- monoclinic V4CoRh5Pt2 in C2/m, No. 12: r2SCAN volume per atom 13.4 A^3/atom
- tetragonal Ca4CdHg3Ge4 in I-42m, No. 121: PET-OMat-S (machine-learned potential) volume per atom 24.6 A^3/atom
- In2AlGa3Te5Se in Cm: HSE06+D3 volume per atom 31.6 A^3/atom
- SrAgZn in P-62m: r2SCAN volume per atom 24.7 A^3/atom
- monoclinic BaAg3Sb2 in C2/m, No. 12: PBEsol volume per atom 24.9 A^3/atom
- orthorhombic YB in Cmcm, No. 63: r2SCAN+D3(BJ) volume per atom 18.1 A^3/atom
- monoclinic In3GaN2As2 in Cm, No. 8: r2SCAN volume per atom 19.8 A^3/atom
- monoclinic Li2CaBr4 in C2/m, No. 12: PBEsol volume per atom 27.8 A^3/atom
- tetragonal Nb12Mo3W in I4/mmm, No. 139: SOGGA volume per atom 16.7 A^3/atom
- monoclinic Co4Si3Ge in Cm, No. 8: BEEF-vdW volume per atom 12.3 A^3/atom
- TiVN2 in P4/mmm: GFN1-xTB (tight binding) volume per atom 8.3 A^3/atom
- FeBi2F8 in C2/m: PBEsol volume per atom 14.4 A^3/atom